DFT results

With LDA, we obtain for trigonal NaRhTe2 (sodium rhodium telluride) [P-3m1] (remark: doubtful: it includes the strain energy of another functional's geometry) a formation energy of -0.57 eV/atom.